YZrO2N (P-3m1) | r2SCAN | volume 12.8 Å³/atom
TiO2(B) | r2SCAN | formation energy per atom -3.33 eV/atom [lab value: TiO2 (rutile, P42/mnm): formation enthalpy -944 kJ/mol (298 K)]
FeNi2Pt (I-4m2) | r2SCAN with spin-orbit coupling in second variation | MCA constant K at the r²SCAN level 2.43 MJ/m³ | magnetocrystalline anisotropy energy per magnetic atom (r2SCAN) 0.252 meV | orbital magnetic moment of the most magnetic atom (r2SCAN) 0.062 Bohr magnetons
K2HfCl6 (P21/c) | r2SCAN | mass per unit volume 2.95 g/cm³ | energy above the lowest-energy combination of other phases -99 meV/atom | cohesive energy of the solid 4.03 eV/atom
Li2MgSnS4 (P4122) | r2SCAN | formation energy per atom -1.20 eV/atom
Rb2NaRhF6 (Fm-3m) | r2SCAN | mass per unit volume 4.50 g/cm³ | energy above the lowest-energy combination of other phases -61 meV/atom | cohesive energy of the solid 3.99 eV/atom [lab value: density 4.42 g/cm³ (elpasolite, powder)]
TiNb4 (I4/m) | PBEsol | mass per unit volume 8.05 g/cm³ | electronic density of states at the Fermi level N(EF) 1.61 per eV per atom
Cs2PbCl6 (Fm-3m) | G0W0 from HSE06 | lowest direct HSE06+G0W0 bandgap 3.87 eV | Eg^dir − Eg (HSE06+G0W0) 0.04 eV